Calculations on Nb5MoRu2 (space group I4/mmm) with r2SCAN meta-GGA yield a plasma energy of 5.10 eV, an RMS Fermi velocity of 5.33 ×10⁵ m/s, an electrical resistivity times electron MFP of 11.5 ×10⁻¹⁶ Ω m², a smallest principal plasma frequency of 5.07 eV, a maximum plasma energy ħω_p of 5.17 eV and a figure of merit ρλ along the optimal transport axis of 11.2 ×10⁻¹⁶ Ω m².

With r2SCAN meta-GGA, we obtain for SrZn3In9 (space group C2/m) a plasma energy of 5.63 eV, an RMS Fermi velocity of 8.81 ×10⁵ m/s, an electrical resistivity times electron MFP of 14.8 ×10⁻¹⁶ Ω m², a smallest principal plasma frequency of 5.38 eV, a maximum plasma energy ħω_p of 5.79 eV and a figure of merit ρλ along the optimal transport axis of 14.0 ×10⁻¹⁶ Ω m².

Calculations on Ba4AuIn2 (space group I4/mmm) with r2SCAN meta-GGA yield a plasma energy of 2.54 eV, an RMS Fermi velocity of 3.87 ×10⁵ m/s, an electrical resistivity times electron MFP of 32.1 ×10⁻¹⁶ Ω m², a smallest principal plasma frequency of 1.65 eV, a maximum plasma energy ħω_p of 2.88 eV and a figure of merit ρλ along the optimal transport axis of 25.1 ×10⁻¹⁶ Ω m².

With r2SCAN meta-GGA, we obtain for SrRh6Sb3As (space group P-6m2) a plasma energy of 3.16 eV, an RMS Fermi velocity of 3.52 ×10⁵ m/s, an electrical resistivity times electron MFP of 19.0 ×10⁻¹⁶ Ω m², a smallest principal plasma frequency of 3.07 eV, a maximum plasma energy ħω_p of 3.20 eV and a figure of merit ρλ along the optimal transport axis of 18.8 ×10⁻¹⁶ Ω m².

With r2SCAN+rVV10, we obtain for Sr4SbAs2 (space group I-42d) a plasma energy of 1.70 eV, an RMS Fermi velocity of 1.94 ×10⁵ m/s, an electrical resistivity times electron MFP of 37.7 ×10⁻¹⁶ Ω m², a smallest principal plasma frequency of 1.68 eV, a maximum plasma energy ħω_p of 1.71 eV and a figure of merit ρλ along the optimal transport axis of 37.5 ×10⁻¹⁶ Ω m².

With r2SCAN meta-GGA, we obtain for Mg8Cu (space group I4/mmm) a plasma energy of 6.68 eV, an RMS Fermi velocity of 9.83 ×10⁵ m/s, an electrical resistivity times electron MFP of 11.5 ×10⁻¹⁶ Ω m², a smallest principal plasma frequency of 6.58 eV, a maximum plasma energy ħω_p of 6.74 eV and a figure of merit ρλ along the optimal transport axis of 11.4 ×10⁻¹⁶ Ω m².

With r2SCAN meta-GGA, we obtain for ScMg3Pt3 (space group Cmmm) a plasma energy of 4.45 eV, an RMS Fermi velocity of 6.35 ×10⁵ m/s, an electrical resistivity times electron MFP of 16.9 ×10⁻¹⁶ Ω m², a smallest principal plasma frequency of 3.31 eV, a maximum plasma energy ħω_p of 5.19 eV and a figure of merit ρλ along the optimal transport axis of 13.0 ×10⁻¹⁶ Ω m².

Calculations on MnPdRhSe4 (space group Cm) with r2SCAN meta-GGA yield a plasma energy of 2.16 eV, an RMS Fermi velocity of 3.36 ×10⁵ m/s, an electrical resistivity times electron MFP of 38.5 ×10⁻¹⁶ Ω m², a smallest principal plasma frequency of 1.61 eV, a maximum plasma energy ħω_p of 2.46 eV and a figure of merit ρλ along the optimal transport axis of 30.5 ×10⁻¹⁶ Ω m².

With r2SCAN meta-GGA, we obtain for PaTcSiH2 (space group Cmcm) a plasma energy of 2.23 eV, an RMS Fermi velocity of 2.00 ×10⁵ m/s, an electrical resistivity times electron MFP of 22.4 ×10⁻¹⁶ Ω m², a smallest principal plasma frequency of 1.84 eV, a maximum plasma energy ħω_p of 2.47 eV and a figure of merit ρλ along the optimal transport axis of 18.3 ×10⁻¹⁶ Ω m².

Calculations on ScIr4CuGa2 (space group P4/mmm) with r2SCAN meta-GGA yield a plasma energy of 4.43 eV, an RMS Fermi velocity of 6.01 ×10⁵ m/s, an electrical resistivity times electron MFP of 15.6 ×10⁻¹⁶ Ω m², a smallest principal plasma frequency of 4.37 eV, a maximum plasma energy ħω_p of 4.54 eV and a figure of merit ρλ along the optimal transport axis of 15.3 ×10⁻¹⁶ Ω m².

Calculations on YSc5Pd6 (space group Cmmm) with r2SCAN meta-GGA yield a plasma energy of 5.87 eV, an RMS Fermi velocity of 6.40 ×10⁵ m/s, an electrical resistivity times electron MFP of 9.41 ×10⁻¹⁶ Ω m², a smallest principal plasma frequency of 5.72 eV, a maximum plasma energy ħω_p of 5.97 eV and a figure of merit ρλ along the optimal transport axis of 9.11 ×10⁻¹⁶ Ω m².

Calculations on YRuAl11 (space group C2/m) with r2SCAN meta-GGA yield a plasma energy of 5.00 eV, an RMS Fermi velocity of 6.69 ×10⁵ m/s, an electrical resistivity times electron MFP of 14.3 ×10⁻¹⁶ Ω m², a smallest principal plasma frequency of 3.98 eV, a maximum plasma energy ħω_p of 5.70 eV and a figure of merit ρλ along the optimal transport axis of 11.1 ×10⁻¹⁶ Ω m².

With r2SCAN meta-GGA, we obtain for Ca3AuGe3 (space group C2/m) a plasma energy of 2.63 eV, an RMS Fermi velocity of 5.11 ×10⁵ m/s, an electrical resistivity times electron MFP of 38.7 ×10⁻¹⁶ Ω m², a smallest principal plasma frequency of 1.41 eV, a maximum plasma energy ħω_p of 3.65 eV and a figure of merit ρλ along the optimal transport axis of 22.1 ×10⁻¹⁶ Ω m².

Calculations on CaIn2SnTe4 (space group P2/m) with r2SCAN+rVV10 yield a plasma energy of 2.77 eV, an RMS Fermi velocity of 4.22 ×10⁵ m/s, an electrical resistivity times electron MFP of 32.1 ×10⁻¹⁶ Ω m², a smallest principal plasma frequency of 2.32 eV, a maximum plasma energy ħω_p of 3.09 eV and a figure of merit ρλ along the optimal transport axis of 27.2 ×10⁻¹⁶ Ω m².

With r2SCAN meta-GGA, we obtain for Hf5ZrCo6 (space group Immm) a plasma energy of 4.24 eV, an RMS Fermi velocity of 5.24 ×10⁵ m/s, an electrical resistivity times electron MFP of 15.2 ×10⁻¹⁶ Ω m², a smallest principal plasma frequency of 4.21 eV, a maximum plasma energy ħω_p of 4.28 eV and a figure of merit ρλ along the optimal transport axis of 14.7 ×10⁻¹⁶ Ω m².

Calculations on TaMn2Pt3 (space group P4/mmm) with r2SCAN meta-GGA yield a plasma energy of 3.50 eV, an RMS Fermi velocity of 5.71 ×10⁵ m/s, an electrical resistivity times electron MFP of 25.3 ×10⁻¹⁶ Ω m², a smallest principal plasma frequency of 2.44 eV, a maximum plasma energy ħω_p of 3.92 eV and a figure of merit ρλ along the optimal transport axis of 21.0 ×10⁻¹⁶ Ω m².

Calculations on Sr2Mo3As3 (space group P-6m2) with r2SCAN meta-GGA yield a plasma energy of 1.80 eV, an RMS Fermi velocity of 4.92 ×10⁵ m/s, an electrical resistivity times electron MFP of 80.5 ×10⁻¹⁶ Ω m², a smallest principal plasma frequency of 0.91 eV, a maximum plasma energy ħω_p of 2.83 eV and a figure of merit ρλ along the optimal transport axis of 35.5 ×10⁻¹⁶ Ω m².

Calculations on full-Heusler HfMnRh2 with r2SCAN meta-GGA yield a plasma energy of 3.51 eV, an RMS Fermi velocity of 5.27 ×10⁵ m/s, an electrical resistivity times electron MFP of 23.4 ×10⁻¹⁶ Ω m² and a transport spin polarization of 40 %.

With r2SCAN meta-GGA, we obtain for Pd4AuIn (space group C2/m) a plasma energy of 6.00 eV, an RMS Fermi velocity of 7.59 ×10⁵ m/s, an electrical resistivity times electron MFP of 10.7 ×10⁻¹⁶ Ω m², a smallest principal plasma frequency of 5.79 eV, a maximum plasma energy ħω_p of 6.17 eV and a figure of merit ρλ along the optimal transport axis of 10.3 ×10⁻¹⁶ Ω m².

With r2SCAN meta-GGA, we obtain for Hf4AuC2As (space group P-6m2) a plasma energy of 3.53 eV, an RMS Fermi velocity of 4.30 ×10⁵ m/s, an electrical resistivity times electron MFP of 18.4 ×10⁻¹⁶ Ω m², a smallest principal plasma frequency of 1.21 eV, a maximum plasma energy ħω_p of 4.24 eV and a figure of merit ρλ along the optimal transport axis of 12.9 ×10⁻¹⁶ Ω m².

With r2SCAN meta-GGA, we obtain for Ca2Pt2In (space group Immm) a plasma energy of 4.89 eV, an RMS Fermi velocity of 7.04 ×10⁵ m/s, an electrical resistivity times electron MFP of 15.2 ×10⁻¹⁶ Ω m², a smallest principal plasma frequency of 3.66 eV, a maximum plasma energy ħω_p of 6.40 eV and a figure of merit ρλ along the optimal transport axis of 9.32 ×10⁻¹⁶ Ω m².

With r2SCAN meta-GGA, we obtain for Zr4CN (space group Imma) a plasma energy of 3.19 eV, an RMS Fermi velocity of 4.05 ×10⁵ m/s, an electrical resistivity times electron MFP of 20.3 ×10⁻¹⁶ Ω m², a smallest principal plasma frequency of 3.13 eV, a maximum plasma energy ħω_p of 3.26 eV and a figure of merit ρλ along the optimal transport axis of 19.7 ×10⁻¹⁶ Ω m².

Calculations on CaNiCuZn (space group R3m) with r2SCAN meta-GGA yield a plasma energy of 5.55 eV, an RMS Fermi velocity of 6.76 ×10⁵ m/s, an electrical resistivity times electron MFP of 11.2 ×10⁻¹⁶ Ω m², a smallest principal plasma frequency of 3.44 eV, a maximum plasma energy ħω_p of 6.35 eV and a figure of merit ρλ along the optimal transport axis of 8.88 ×10⁻¹⁶ Ω m².

With r2SCAN meta-GGA, we obtain for Np3Si2 (space group P4/mbm) a plasma energy of 2.59 eV, an RMS Fermi velocity of 2.79 ×10⁵ m/s, an electrical resistivity times electron MFP of 23.8 ×10⁻¹⁶ Ω m², a smallest principal plasma frequency of 2.21 eV, a maximum plasma energy ħω_p of 3.23 eV and a figure of merit ρλ along the optimal transport axis of 18.8 ×10⁻¹⁶ Ω m².

Calculations on Ti2S3 (space group P-31c) with r2SCAN meta-GGA yield a plasma energy of 2.47 eV, an RMS Fermi velocity of 2.62 ×10⁵ m/s, an electrical resistivity times electron MFP of 22.5 ×10⁻¹⁶ Ω m², a smallest principal plasma frequency of 1.11 eV, a maximum plasma energy ħω_p of 2.92 eV and a figure of merit ρλ along the optimal transport axis of 16.3 ×10⁻¹⁶ Ω m².

Calculations on CaRh (space group Cmcm) with r2SCAN meta-GGA yield a plasma energy of 4.11 eV, an RMS Fermi velocity of 5.44 ×10⁵ m/s, an electrical resistivity times electron MFP of 16.9 ×10⁻¹⁶ Ω m², a smallest principal plasma frequency of 1.19 eV, a maximum plasma energy ħω_p of 5.07 eV and a figure of merit ρλ along the optimal transport axis of 11.0 ×10⁻¹⁶ Ω m².

With r2SCAN meta-GGA, we obtain for V2AlN (space group P63/mmc) a plasma energy of 2.59 eV, an RMS Fermi velocity of 2.50 ×10⁵ m/s, an electrical resistivity times electron MFP of 20.1 ×10⁻¹⁶ Ω m², a smallest principal plasma frequency of 1.57 eV, a maximum plasma energy ħω_p of 2.97 eV and a figure of merit ρλ along the optimal transport axis of 15.9 ×10⁻¹⁶ Ω m².

With r2SCAN meta-GGA, we obtain for Au2SnP2 (space group Cmcm) a plasma energy of 5.13 eV, an RMS Fermi velocity of 7.85 ×10⁵ m/s, an electrical resistivity times electron MFP of 15.8 ×10⁻¹⁶ Ω m², a smallest principal plasma frequency of 5.04 eV, a maximum plasma energy ħω_p of 5.26 eV and a figure of merit ρλ along the optimal transport axis of 13.9 ×10⁻¹⁶ Ω m².

Calculations on Sc2IrPt3Ge4 (space group P-4m2) with r2SCAN meta-GGA yield a plasma energy of 4.12 eV, an RMS Fermi velocity of 4.62 ×10⁵ m/s, an electrical resistivity times electron MFP of 14.4 ×10⁻¹⁶ Ω m², a smallest principal plasma frequency of 4.01 eV, a maximum plasma energy ħω_p of 4.34 eV and a figure of merit ρλ along the optimal transport axis of 12.8 ×10⁻¹⁶ Ω m².

Calculations on Au8Sb (space group I4/mmm) with r2SCAN meta-GGA yield a plasma energy of 5.65 eV, an RMS Fermi velocity of 8.58 ×10⁵ m/s, an electrical resistivity times electron MFP of 14.0 ×10⁻¹⁶ Ω m², a smallest principal plasma frequency of 5.41 eV, a maximum plasma energy ħω_p of 6.11 eV and a figure of merit ρλ along the optimal transport axis of 11.9 ×10⁻¹⁶ Ω m².

With r2SCAN meta-GGA, we obtain for YSc2Zn2 (space group P4/mbm) a plasma energy of 2.54 eV, an RMS Fermi velocity of 3.01 ×10⁵ m/s, an electrical resistivity times electron MFP of 26.0 ×10⁻¹⁶ Ω m², a smallest principal plasma frequency of 1.80 eV, a maximum plasma energy ħω_p of 3.58 eV and a figure of merit ρλ along the optimal transport axis of 14.5 ×10⁻¹⁶ Ω m².

With r2SCAN meta-GGA, we obtain for Nb3Ru3Ge2Si (space group P31m) a plasma energy of 2.78 eV, an RMS Fermi velocity of 2.67 ×10⁵ m/s, an electrical resistivity times electron MFP of 18.0 ×10⁻¹⁶ Ω m², a smallest principal plasma frequency of 1.95 eV, a maximum plasma energy ħω_p of 3.96 eV and a figure of merit ρλ along the optimal transport axis of 9.40 ×10⁻¹⁶ Ω m².